First-principles data

- Sb3Ga3N5As (P3m1, No. 156): SevenNet-0 (machine-learned potential) E_f 0.2 eV per atom